Simulation summary

PET-OMat-S (machine-learned potential) predicts that Pt2Pb3Se3Te2 (R-3m, no. 166) has a C44 of 37.36 GPa, a Voigt-Reuss-Hill Poisson ratio ν_VRH of 0.321, a polycrystalline longitudinal elastic wave velocity vl of 3.119 km/s, a transverse wave speed cT in a polycrystalline solid of 1.603 km/s and a ΘD (elastic) of 180.1 K.
PET-OMat-S (machine-learned potential) gives ordered Mg0.25Zn0.75Te (P-4m2, no. 115) a C44 of 23.45 GPa, a Voigt-Reuss-Hill Poisson ratio ν_VRH of 0.309, a polycrystalline longitudinal elastic wave velocity vl of 3.579 km/s, a transverse wave speed cT in a polycrystalline solid of 1.882 km/s and a ΘD (elastic) of 199.9 K.
GFN1-xTB (tight binding) gives ordered Si0.5Ge0.5 (P6_3mc, no. 186) a C44 of 33.19 GPa, a Voigt-Reuss-Hill Poisson ratio ν_VRH of 0.282, a Vickers hardness (empirical model) of 5.874 GPa, a polycrystalline longitudinal elastic wave velocity vl of 5.954 km/s, a transverse wave speed cT in a polycrystalline solid of 3.281 km/s and a ΘD (elastic) of 382.0 K.
MACE-MPA-0 (machine-learned potential) predicts that LaMnTiSi2 (I-4m2, no. 119) has a C44 of 68.17 GPa and a Voigt-Reuss-Hill Poisson ratio ν_VRH of 0.255.
SevenNet-l3i5 (machine-learned potential) gives CaPbSn2O6 (P4/mmm, no. 123) a C44 of 65.22 GPa, a Voigt-Reuss-Hill Poisson ratio ν_VRH of 0.273, a polycrystalline longitudinal elastic wave velocity vl of 5.960 km/s, a transverse wave speed cT in a polycrystalline solid of 3.330 km/s and a ΘD (elastic) of 460.8 K.
PBEsol predicts that TiCo5 (F-43m, no. 216) (remark: doubtful) has a C44 of 111.5 GPa, a max. atomic spin moment ms of 1.677 Bohr magnetons, a Voigt-Reuss-Hill Poisson ratio ν_VRH of 0.298, a polycrystalline longitudinal elastic wave velocity vl of 6.399 km/s, a transverse wave speed cT in a polycrystalline solid of 3.435 km/s and a ΘD (elastic) of 507.5 K.
r2SCAN predicts that Ru2NiSnSi2 (P4/mmm) (on the lattice of Ru2NiGeSi2) (remark: doubtful: a control may not isolate what it is meant to, or may not be quite as described) has a C44 of 103.4 GPa.
MACE-MPA-0 (machine-learned potential) gives TaOsAgO6 (P312, no. 149) a C44 of 14.31 GPa, a Voigt-Reuss-Hill Poisson ratio ν_VRH of 0.320, a polycrystalline longitudinal elastic wave velocity vl of 3.432 km/s, a transverse wave speed cT in a polycrystalline solid of 1.766 km/s and a ΘD (elastic) of 248.1 K.
PET-OMat-S (machine-learned potential) gives Fe5Al4Si (P4/mmm) a C44 of 134.2 GPa, a Voigt-Reuss-Hill Poisson ratio ν_VRH of 0.273, a polycrystalline longitudinal elastic wave velocity vl of 7.118 km/s, a transverse wave speed cT in a polycrystalline solid of 3.980 km/s and a ΘD (elastic) of 583.2 K.
CHGNet 0.3.0 (machine-learned potential) predicts that CaSc2FeO6 (R-3) has a C44 of 27.30 GPa, a Voigt-Reuss-Hill Poisson ratio ν_VRH of 0.287, a polycrystalline longitudinal elastic wave velocity vl of 6.288 km/s, a transverse wave speed cT in a polycrystalline solid of 3.434 km/s and a ΘD (elastic) of 489.0 K.
Stillinger-Weber (force field) gives Cd5Hg3Se6Te2 (R3m) a C44 of 20.73 GPa, a Voigt-Reuss-Hill Poisson ratio ν_VRH of 0.301, a polycrystalline longitudinal elastic wave velocity vl of 3.432 km/s, a transverse wave speed cT in a polycrystalline solid of 1.831 km/s and a ΘD (elastic) of 197.5 K.
PET-OMat-S (machine-learned potential) gives Ru2CoNi2Al3 (R3m, no. 160) a C44 of 61.31 GPa, a Voigt-Reuss-Hill Poisson ratio ν_VRH of 0.325, a polycrystalline longitudinal elastic wave velocity vl of 6.054 km/s, a transverse wave speed cT in a polycrystalline solid of 3.080 km/s and a ΘD (elastic) of 441.8 K.
MACE-MPA-0+D3(BJ) (machine-learned potential) predicts that SrPdH6 (R-3m, no. 166) has a C44 of 28.40 GPa, a Voigt-Reuss-Hill Poisson ratio ν_VRH of 0.260, a polycrystalline longitudinal elastic wave velocity vl of 4.383 km/s, a transverse wave speed cT in a polycrystalline solid of 2.495 km/s and a ΘD (elastic) of 384.9 K.
PBEsol+D3 predicts that Sr2Au2PAs (P-6m2, no. 187) has a C44 of 32.54 GPa, a Voigt-Reuss-Hill Poisson ratio ν_VRH of 0.245, a polycrystalline longitudinal elastic wave velocity vl of 3.782 km/s, a transverse wave speed cT in a polycrystalline solid of 2.197 km/s and a ΘD (elastic) of 255.8 K.
MACE-MPA-0 (machine-learned potential) gives ScTaPt4Ga2 (P-6m2, no. 187) a C44 of 35.69 GPa, a Voigt-Reuss-Hill Poisson ratio ν_VRH of 0.377, a polycrystalline longitudinal elastic wave velocity vl of 4.173 km/s, a transverse wave speed cT in a polycrystalline solid of 1.857 km/s and a ΘD (elastic) of 242.6 K.
PET-MAD-S 1.6 (machine-learned potential) gives WMo4Al3 (I4/mcm) a C44 of 94.05 GPa, a Voigt-Reuss-Hill Poisson ratio ν_VRH of 0.262, a polycrystalline longitudinal elastic wave velocity vl of 6.251 km/s, a transverse wave speed cT in a polycrystalline solid of 3.549 km/s and a ΘD (elastic) of 473.1 K.
PET-MAD-S 1.6 (machine-learned potential) gives CdTiGa2 (P4/mmm) a C44 of 37.52 GPa, a Voigt-Reuss-Hill Poisson ratio ν_VRH of 0.313, a polycrystalline longitudinal elastic wave velocity vl of 4.408 km/s, a transverse wave speed cT in a polycrystalline solid of 2.301 km/s and a ΘD (elastic) of 299.1 K.
PET-OMat-S+D3(BJ) (machine-learned potential) gives GeGaPSe (P3m1, no. 156) a C44 of 22.27 GPa and a Voigt-Reuss-Hill Poisson ratio ν_VRH of 0.183.
MACE-MPA-0+D3(BJ) (machine-learned potential) predicts that KIrS2 (P-3m1, no. 164) has a C44 of 28.53 GPa, a Voigt-Reuss-Hill Poisson ratio ν_VRH of 0.268, a polycrystalline longitudinal elastic wave velocity vl of 4.484 km/s, a transverse wave speed cT in a polycrystalline solid of 2.526 km/s and a ΘD (elastic) of 307.5 K.
Stillinger-Weber (force field) predicts that Zn3Se2Te (I-4m2, no. 119) has a C44 of 33.68 GPa, a Voigt-Reuss-Hill Poisson ratio ν_VRH of 0.316, a polycrystalline longitudinal elastic wave velocity vl of 4.629 km/s, a transverse wave speed cT in a polycrystalline solid of 2.401 km/s and a ΘD (elastic) of 274.6 K.
PET-OMat-S (machine-learned potential) predicts that Ni3In2 (P-3m1) has a C44 of 41.85 GPa, a Voigt-Reuss-Hill Poisson ratio ν_VRH of 0.406, a polycrystalline longitudinal elastic wave velocity vl of 4.061 km/s, a transverse wave speed cT in a polycrystalline solid of 1.617 km/s and a ΘD (elastic) of 216.6 K.
MACE-MPA-0 (machine-learned potential) predicts that Ta4VCr5 (P4/mmm, no. 123) has a C44 of 57.61 GPa, a Voigt-Reuss-Hill Poisson ratio ν_VRH of 0.339, a polycrystalline longitudinal elastic wave velocity vl of 5.473 km/s, a transverse wave speed cT in a polycrystalline solid of 2.701 km/s and a ΘD (elastic) of 369.5 K.
SevenNet-l3i5 (machine-learned potential) predicts that Ca3Ta2O3S4 (P63) has a C44 of 19.58 GPa, a Voigt-Reuss-Hill Poisson ratio ν_VRH of 0.335, a polycrystalline longitudinal elastic wave velocity vl of 4.064 km/s, a transverse wave speed cT in a polycrystalline solid of 2.026 km/s and a ΘD (elastic) of 254.1 K.
PET-OMat-S (machine-learned potential) predicts that Ti2Fe2RhPdAl2 (P-4m2) has a C44 of 98.28 GPa, a Voigt-Reuss-Hill Poisson ratio ν_VRH of 0.302, a polycrystalline longitudinal elastic wave velocity vl of 6.341 km/s, a transverse wave speed cT in a polycrystalline solid of 3.377 km/s and a ΘD (elastic) of 471.8 K.
PET-OMAD-S (machine-learned potential) predicts that ordered Ta0.5Nb0.5C (P-6m2, no. 187) has a C44 of 123.1 GPa, a Voigt-Reuss-Hill Poisson ratio ν_VRH of 0.274, a polycrystalline longitudinal elastic wave velocity vl of 6.736 km/s, a transverse wave speed cT in a polycrystalline solid of 3.760 km/s and a ΘD (elastic) of 561.8 K.
PET-MAD-S 1.6 (machine-learned potential) predicts that CaIn2Po4 (I422, no. 97) has a C44 of 10.71 GPa and a Voigt-Reuss-Hill Poisson ratio ν_VRH of 0.365.
PET-OMat-S (machine-learned potential) gives Dy4SiSe3 (I4/mmm) a C44 of 24.69 GPa, a Voigt-Reuss-Hill Poisson ratio ν_VRH of 0.263, a polycrystalline longitudinal elastic wave velocity vl of 4.075 km/s, a transverse wave speed cT in a polycrystalline solid of 2.313 km/s and a ΘD (elastic) of 264.6 K.
MACE-MPA-0 (machine-learned potential) gives BaCuSi (P6_3/mmc, no. 194) a C44 of 21.58 GPa, a Voigt-Reuss-Hill Poisson ratio ν_VRH of 0.271, a polycrystalline longitudinal elastic wave velocity vl of 3.792 km/s, a transverse wave speed cT in a polycrystalline solid of 2.125 km/s and a ΘD (elastic) of 239.7 K.
PET-OMat-S (machine-learned potential) gives Zr8Zn2GaPd (P422, no. 89) a C44 of 31.53 GPa, a Voigt-Reuss-Hill Poisson ratio ν_VRH of 0.384, a polycrystalline longitudinal elastic wave velocity vl of 4.281 km/s, a transverse wave speed cT in a polycrystalline solid of 1.858 km/s and a ΘD (elastic) of 229.4 K.
PET-OMAD-S (machine-learned potential) predicts that KBaMo6S6 (P-6, no. 174) has a C44 of 16.95 GPa, a Voigt-Reuss-Hill Poisson ratio ν_VRH of 0.278, a polycrystalline longitudinal elastic wave velocity vl of 3.780 km/s, a transverse wave speed cT in a polycrystalline solid of 2.097 km/s and a ΘD (elastic) of 255.0 K.
MACE-MPA-0 (machine-learned potential) predicts that IrNiGe2Si2 (R-3m, no. 166) has a C44 of 39.88 GPa, a Voigt-Reuss-Hill Poisson ratio ν_VRH of 0.396, a polycrystalline longitudinal elastic wave velocity vl of 4.981 km/s, a transverse wave speed cT in a polycrystalline solid of 2.064 km/s and a ΘD (elastic) of 278.4 K.
PET-OMat-S (machine-learned potential) gives Co3Ni2 (P4/mmm) a C44 of 135.1 GPa, a Voigt-Reuss-Hill Poisson ratio ν_VRH of 0.279, a polycrystalline longitudinal elastic wave velocity vl of 5.847 km/s, a transverse wave speed cT in a polycrystalline solid of 3.240 km/s and a ΘD (elastic) of 485.7 K.